DFT results

Calculations on O6 Sn1 Sr2 Zr1 (space group P4/mmm, No. 123) (under 6 GPa pressure) with CHGNet 0.3.0+D3(BJ) (machine-learned potential) yield a volume of 13.6 Å³ per atom. Calculations on Se4 Sn1 Zr1 (space group P-3m1, No. 164) with vdW-DF-C09 yield an elastic constant C44 of 13.87 GPa. Calculations on Al1 N8 Sc1 Y6 (space group C2/m, No. 12) with r2SCAN (remark: doubtful) yield a mean electron mass of 0.24 electron masses. With MACE-MPA-0 (machine-learned potential), we obtain for C5 Nb1 Ta2 Ti2 (space group R3m, No. 160) (+1% (10-10) biaxial strain) an energy relative to the unstrained cell of 4.199 meV/atom and a mean in-plane stress, positive in tension of 6.111 GPa. With PBE+D3(BJ), we obtain for S1 Se2 Te2 Zn5 (space group R3m, No. 160) (uniaxial [11-20] strain of +2.4%, laterally clamped) (remark: doubtful: the gap is so narrow that the bands may be inverted) a mean electron mass of 0.08 electron masses. With PBEsol, we obtain for SnSi3C4 (space group P3m1) (+3% biaxial strain in the (0001) plane, other dimensions held) a calculated smallest direct gap of 2.494 eV. Calculations on Hf1 O5 W1 (space group I4mm, No. 107) with PBE (remark: doubtful) yield a mean electron mass of 0.43 electron masses. With PET-OMat-S (machine-learned potential), we obtain for C3 Hf1 V1 W1 (space group P-3m1, No. 164) (ordering with P-3m1 symmetry, 33% of pairs unlike) an energy of formation of -0.43 eV per atom. Calculations on Ge5 Na1 (space group P-42<sub>1</sub>m, No. 113) (uniaxial strain ε = -2% along [110]) with LDA yield a volume of 19.8 Å³ per atom. Calculations on ordered In<sub>0.25</sub>Ga<sub>0.75</sub>Sb (space group P3m1, No. 156) (-1.5% (0001) biaxial strain) with PET-OMat-S (machine-learned potential) yield an energy relative to the unstrained cell of 4.186 meV/atom and a mean in-plane stress, positive in tension of -1.436 GPa. Calculations on Mg2SnSiN4 (space group I-4) with PET-OMAD-S (machine-learned potential) yield a volume of 12.2 Å³ per atom. Calculations on Ag3 Br2 I1 (space group P-3m1, No. 164) with GFN1-xTB (tight binding) yield a shear modulus (Hill average) of 11.47 GPa, a Young's modulus (Hill average) of 32.18 GPa, an elastic constant C11 of 72.02 GPa, an elastic constant C12 of 47.85 GPa and an elastic constant C13 of 49.78 GPa.